DFT results

* the gas-phase reaction SiCl3OCH(CH3)2 → CH3CHCH2 + SiCl3OH: RPBE//PBE0-D3(BJ) (remark: the same calculation in ωB97M-V missed its lab check on main-group barriers) activation enthalpy at 298 K (one step) 183.9 kJ/mol
* pristine aluminum (111) substrate, C atom (bonded to H and 2 C) of intact adsorbed acetylacetone (enol), coverage 0.91 per nm²: r²SCAN on r²SCAN+rVV10 geometries Bader charge of C (ground state) 0.06 e, Bader charge of C (with the core hole, counting its charge) -1.27 e, adsorbate's gain of Bader electrons with the core hole (which overstates the charge transfer) 0.48
* β-Si3N4, As_{N} center, on the N site with 3 Si neighbours at a mean 1.74 Å, net spin 0 μB at charge 0 and 1 μB at charge -1: DD-r²SCAN (remark: one charge is never the lowest (negative U); from an extrapolated curve; such barriers missed their lab check, and real ones can be far lower) classical capture barrier from the configuration-coordinate curves (electron capture at charge 0) 0.05 eV, Marcus capture barrier (electron capture at charge 0) 0.07 eV, Marcus capture barrier (hole capture at charge -1) 2.00 eV
* In-Ga-O in the amorphous phase (In:Ga at. ratio 3:1), O atom (bonded to 3 In and 1 Ga at 2.09 to 2.24 Å), defect-free, quenched sample 3: r²SCAN (remark: such values missed their lab check; a learned potential made the glass; the sign means little, as η is near 1) quadrupole coupling C_Q of ¹⁷O -1.75 MHz, field-gradient asymmetry η 0.91